Computed values

* SnCd2Se3 in I4/mmm, no. 139, (100) plane strained biaxially by +2.4%, remaining dimensions unchanged: PBE DOS within ~0.2 eV of EF 0.189 states/eV per atom, average in-plane stress (σxx + σyy)/2 (tensile > 0) 2.703 GPa
* Ga4C in P-43m, no. 215: LDA DOS within ~0.2 eV of EF 0.334 states/eV per atom
* TaMoSSe3 in P3m1, no. 156, (0001) plane strained biaxially by +2%, remaining dimensions unchanged: LDA DOS within ~0.2 eV of EF 0.455 states/eV per atom
* NbMoS4, nanosheet: PBEsol DOS within ~0.2 eV of EF 0.480 states/eV per atom